Calculated properties

the reaction cyclo[C(CC)CCC(CH)CHCH]* → cyclo[C(C)CCC(CC)CHCH]* + H* on Ru(10-15) by harmonic transition-state theory on RPBE//rev-vdW-DF2 => log₁₀ of the forward rate constant k_f (s⁻¹) at 200 °C 5.1, log₁₀ of the forward rate constant k_f (s⁻¹) at 300 °C 6.6, log₁₀ of the forward rate constant k_f (s⁻¹) at 400 °C 7.6, log10(k_rev/s⁻¹) at 300 °C, per site at unit coverages 7.0